First-principles data

reaction Ir(acac)3(g) + 9/8 AlH3(N(CH3)3)(g) → Ir(s) + 9/8 AlH2(acac)(g) + 15/4 CH3CHO(g) + 33/16 C2H4(g) + 9/8 HCN(g), acac: acetylacetonate by r2SCAN+rVV10//rev-vdW-DF2 (remark: this method missed its lab check, putting depositions too far uphill) -> ZPE-uncorrected reaction energy (electronic energies only) 3.12 eV, reaction Gibbs energy at 200 °C with all gaseous species at partial pressures of 1 bar -2.43 eV, reaction Gibbs energy at 300 °C with all gaseous species at partial pressures of 1 bar -3.47 eV, reaction Gibbs energy at 400 °C with all gaseous species at partial pressures of 1 bar -4.50 eV
deposition of solid Mo from gaseous Mo(CH2CHCH2)4 and CH3OH by Mo(CH2CHCH2)4 + 2 CH3OH → Mo + 4 CH3CHCH2 + 2 HCHO, with all other species gaseous by RPBE//rev-vdW-DF2 (remark: this method missed its lab check, putting depositions too far uphill) -> ZPE-uncorrected reaction energy (electronic energies only) -1.20 eV, reaction Gibbs energy at 200 °C with all gaseous species at partial pressures of 1 bar -4.37 eV, reaction Gibbs energy at 300 °C with all gaseous species at partial pressures of 1 bar -4.97 eV, reaction Gibbs energy at 400 °C with all gaseous species at partial pressures of 1 bar -5.55 eV
reaction 10 TaN(s) + (CH3)2NNH2(g) → 2 Ta5N6(s) + 2 CH4(g) by RPBE//rev-vdW-DF2 (remark: not checked against measurements) -> ZPE-uncorrected reaction energy (electronic energies only) -3.08 eV, reaction Gibbs energy at 200 °C with all gaseous species at partial pressures of 1 bar -4.06 eV, reaction Gibbs energy at 300 °C with all gaseous species at partial pressures of 1 bar -4.20 eV, reaction Gibbs energy at 400 °C with all gaseous species at partial pressures of 1 bar -4.35 eV
the reaction 31 Mo(s) + Mo(PhEt)2(g) → 16 Mo2C(s) + 10 H2(g), PhEt: ethylbenzene by rev-vdW-DF2 (remark: this method missed its lab check, putting depositions too far uphill) -> ZPE-uncorrected reaction energy (electronic energies only) -8.81 eV, reaction Gibbs energy at 200 °C with all gaseous species at partial pressures of 1 bar -16.41 eV, reaction Gibbs energy at 300 °C with all gaseous species at partial pressures of 1 bar -17.45 eV, reaction Gibbs energy at 400 °C with all gaseous species at partial pressures of 1 bar -18.54 eV
reaction Rh(C2H4)2Cp(g) + 5/4 (CH3)3CNH2(g) → Rh(s) + 51/8 C2H4(g) + 5/4 HCN(g) by r2SCAN+rVV10//rev-vdW-DF2 (remark: this method missed its lab check, putting depositions too far uphill) -> ZPE-uncorrected reaction energy (electronic energies only) 5.98 eV, reaction Gibbs energy at 200 °C with all gaseous species at partial pressures of 1 bar 1.30 eV, reaction Gibbs energy at 300 °C with all gaseous species at partial pressures of 1 bar 0.43 eV, reaction Gibbs energy at 400 °C with all gaseous species at partial pressures of 1 bar -0.43 eV
reaction Ru(dmbd)(CO)3(g) + 3 H2(g) → Ru(s) + 2 C2H4(g) + 3 CO(g) + 2 CH4(g), dmbd: 2,3-dimethylbutadiene by r2SCAN+rVV10//rev-vdW-DF2 (remark: this method missed its lab check, putting depositions too far uphill) -> ZPE-uncorrected reaction energy (electronic energies only) 1.80 eV, reaction Gibbs energy at 200 °C with all gaseous species at partial pressures of 1 bar -0.46 eV, reaction Gibbs energy at 300 °C with all gaseous species at partial pressures of 1 bar -0.96 eV, reaction Gibbs energy at 400 °C with all gaseous species at partial pressures of 1 bar -1.44 eV
reaction Ni(iPr-dad)2(g) + 2 SiH4(g) → NiSi2(s) + 8/3 CH3C(CH2)NH2(g) + 4/3 CH2CNH(g) + 8/3 C2H4(g) + 10/3 H2(g), iPr-dad: 1,4-diisopropyl-1,4-diazabutadiene by rev-vdW-DF2 (remark: this method missed its lab check, putting depositions too far uphill) -> ZPE-uncorrected reaction energy (electronic energies only) 3.47 eV, reaction Gibbs energy at 200 °C with all gaseous species at partial pressures of 1 bar -2.42 eV, reaction Gibbs energy at 300 °C with all gaseous species at partial pressures of 1 bar -3.56 eV, reaction Gibbs energy at 400 °C with all gaseous species at partial pressures of 1 bar -4.69 eV
the reaction Co(Me-amd)2(g) + Si2H6(g) → CoSi2(s) + HMe-amd(g) + CH3NCNCH3(g) + 1/2 C2H4(g) + 3 H2(g), HMe-amd: N,N'-dimethylacetamidine, Me-amd: N,N'-dimethylacetamidinate by r2SCAN+rVV10//rev-vdW-DF2 (remark: this method missed its lab check, putting depositions too far uphill) -> ZPE-uncorrected reaction energy (electronic energies only) -1.14 eV, reaction Gibbs energy at 200 °C with all gaseous species at partial pressures of 1 bar -3.22 eV, reaction Gibbs energy at 300 °C with all gaseous species at partial pressures of 1 bar -3.61 eV, reaction Gibbs energy at 400 °C with all gaseous species at partial pressures of 1 bar -4.01 eV
reaction Ti(C6H6)2(g) + Si2Cl6(g) + 3 H2(g) → TiSi2(s) + 2 C6H6(g) + 6 HCl(g) by RPBE//rev-vdW-DF2 (remark: this method missed its lab check, putting depositions too far uphill) -> ZPE-uncorrected reaction energy (electronic energies only) 2.00 eV, reaction Gibbs energy at 200 °C with all gaseous species at partial pressures of 1 bar -0.09 eV, reaction Gibbs energy at 300 °C with all gaseous species at partial pressures of 1 bar -0.53 eV, reaction Gibbs energy at 400 °C with all gaseous species at partial pressures of 1 bar -0.95 eV
reaction 60/13 Al3Ta(s) + [Al(N(CH3)2)3]2(g) → 32/13 Al4C3(s) + 6 AlN(s) + 60/13 TaC(s) + 18 H2(g) by rev-vdW-DF2 (remark: this method missed its lab check, putting depositions too far uphill) -> ZPE-uncorrected reaction energy (electronic energies only) -13.17 eV, reaction Gibbs energy at 200 °C with all gaseous species at partial pressures of 1 bar -26.23 eV, reaction Gibbs energy at 300 °C with all gaseous species at partial pressures of 1 bar -28.09 eV, reaction Gibbs energy at 400 °C with all gaseous species at partial pressures of 1 bar -29.99 eV
the reaction 7/2 NiSi(s) + SiH3N(CH3)2(g) → 7/4 Ni2Si(s) + 1/4 Si3N4(s) + 2 SiC(s) + 9/2 H2(g) by rev-vdW-DF2 (remark: not checked against measurements) -> ZPE-uncorrected reaction energy (electronic energies only) -1.51 eV, reaction Gibbs energy at 200 °C with all gaseous species at partial pressures of 1 bar -3.78 eV, reaction Gibbs energy at 300 °C with all gaseous species at partial pressures of 1 bar -4.11 eV, reaction Gibbs energy at 400 °C with all gaseous species at partial pressures of 1 bar -4.44 eV
reaction Mo(s) + MoBr4(g) → 2 MoBr2(s) by rev-vdW-DF2 (remark: this method missed its lab check, putting depositions too far uphill) -> ZPE-uncorrected reaction energy (electronic energies only) -2.62 eV, reaction Gibbs energy at 200 °C with all gaseous species at partial pressures of 1 bar -1.41 eV, reaction Gibbs energy at 300 °C with all gaseous species at partial pressures of 1 bar -1.17 eV, reaction Gibbs energy at 400 °C with all gaseous species at partial pressures of 1 bar -0.94 eV
reaction TaCl5(gas) + 13/2 SiHCl3(gas) ⟶ TaSi2(solid) + 9/2 SiCl4(gas) + 13/2 HCl(gas) by r2SCAN+rVV10//rev-vdW-DF2 (remark: this method missed its lab check, putting depositions too far uphill) -> ZPE-uncorrected reaction energy (electronic energies only) 3.89 eV, reaction Gibbs energy at 200 °C with all gaseous species at partial pressures of 1 bar 2.09 eV, reaction Gibbs energy at 300 °C with all gaseous species at partial pressures of 1 bar 1.74 eV, reaction Gibbs energy at 400 °C with all gaseous species at partial pressures of 1 bar 1.39 eV
reaction 3 RhF6(g) + 17/4 Si2H6(g) → Rh3Si4(s) + 9/2 SiF4(g) + 51/4 H2(g) by optB88-vdW//rev-vdW-DF2 (remark: this method missed its lab check, putting depositions too far uphill) -> ZPE-uncorrected reaction energy (electronic energies only) -50.51 eV, reaction Gibbs energy at 200 °C with all gaseous species at partial pressures of 1 bar -55.57 eV, reaction Gibbs energy at 300 °C with all gaseous species at partial pressures of 1 bar -56.53 eV, reaction Gibbs energy at 400 °C with all gaseous species at partial pressures of 1 bar -57.51 eV
reaction NbCp(CO)4(g) + 2 SiH3CH3(g) → NbSi2(s) + 5/3 CH3CCH(g) + 4 CO(g) + 7/6 H2(g) + 2 CH4(g) by rev-vdW-DF2 (remark: this method missed its lab check, putting depositions too far uphill) -> ZPE-uncorrected reaction energy (electronic energies only) 3.62 eV, reaction Gibbs energy at 200 °C with all gaseous species at partial pressures of 1 bar -0.37 eV, reaction Gibbs energy at 300 °C with all gaseous species at partial pressures of 1 bar -1.17 eV, reaction Gibbs energy at 400 °C with all gaseous species at partial pressures of 1 bar -1.95 eV
reaction Ti(C6H6)2(g) + Al(CH3)3(g) + 39/2 H2(g) → TiAl(s) + 15 CH4(g) by optB88-vdW//rev-vdW-DF2 (remark: this method missed its lab check, putting depositions too far uphill) -> ZPE-uncorrected reaction energy (electronic energies only) -15.17 eV, reaction Gibbs energy at 200 °C with all gaseous species at partial pressures of 1 bar -8.86 eV, reaction Gibbs energy at 300 °C with all gaseous species at partial pressures of 1 bar -8.17 eV, reaction Gibbs energy at 400 °C with all gaseous species at partial pressures of 1 bar -7.42 eV
reaction Ru(cod)(CO)3(g) → Ru(s) + 13/2 C(s) + 3/2 CO2(g) + 3 CH4(g), cod: 1,5-cyclooctadiene by optB88-vdW//rev-vdW-DF2 (remark: this method missed its lab check, putting depositions too far uphill) -> ZPE-uncorrected reaction energy (electronic energies only) -4.47 eV, reaction Gibbs energy at 200 °C with all gaseous species at partial pressures of 1 bar -6.72 eV, reaction Gibbs energy at 300 °C with all gaseous species at partial pressures of 1 bar -7.14 eV, reaction Gibbs energy at 400 °C with all gaseous species at partial pressures of 1 bar -7.55 eV
reaction 2 RuCp2(g) + 3 SiHCl3(g) + 13 H2(g) → Ru2Si3(s) + 10 C2H4(g) + 9 HCl(g) by optB88-vdW//rev-vdW-DF2 (remark: this method missed its lab check, putting depositions too far uphill) -> ZPE-uncorrected reaction energy (electronic energies only) 3.57 eV, reaction Gibbs energy at 200 °C with all gaseous species at partial pressures of 1 bar 2.43 eV, reaction Gibbs energy at 300 °C with all gaseous species at partial pressures of 1 bar 1.91 eV, reaction Gibbs energy at 400 °C with all gaseous species at partial pressures of 1 bar 1.43 eV
the reaction 2 MoOCl4(g) + 7/2 SiH4(g) → MoSi2(s) + MoO2Cl2(g) + 3/2 SiCl4(g) + 7 H2(g) by r2SCAN+rVV10//rev-vdW-DF2 (remark: this method missed its lab check, putting depositions too far uphill) -> ZPE-uncorrected reaction energy (electronic energies only) -5.77 eV, reaction Gibbs energy at 200 °C with all gaseous species at partial pressures of 1 bar -7.86 eV, reaction Gibbs energy at 300 °C with all gaseous species at partial pressures of 1 bar -8.24 eV, reaction Gibbs energy at 400 °C with all gaseous species at partial pressures of 1 bar -8.65 eV
reaction 1/2 [Cu(iPr-amd)]2(g) + 3/2 [AlCl3]2(g) + 11/2 H2(g) → CuAl2(s) + AlH2(iPr-amd)(g) + 9 HCl(g), iPr-amd: N,N'-diisopropylacetamidinate by rev-vdW-DF2 (remark: this method missed its lab check, putting depositions too far uphill) -> ZPE-uncorrected reaction energy (electronic energies only) 9.24 eV, reaction Gibbs energy at 200 °C with all gaseous species at partial pressures of 1 bar 7.08 eV, reaction Gibbs energy at 300 °C with all gaseous species at partial pressures of 1 bar 6.64 eV, reaction Gibbs energy at 400 °C with all gaseous species at partial pressures of 1 bar 6.21 eV
overall reaction W(C6H6)2 (g) + Si2H6 (g) → WSi2 (s) + 6C2H2 (g) + 3H2 (g) by optB88-vdW//rev-vdW-DF2 (remark: this method missed its lab check, putting depositions too far uphill) -> ZPE-uncorrected reaction energy (electronic energies only) 10.33 eV, reaction Gibbs energy at 200 °C with all gaseous species at partial pressures of 1 bar 4.60 eV, reaction Gibbs energy at 300 °C with all gaseous species at partial pressures of 1 bar 3.54 eV, reaction Gibbs energy at 400 °C with all gaseous species at partial pressures of 1 bar 2.46 eV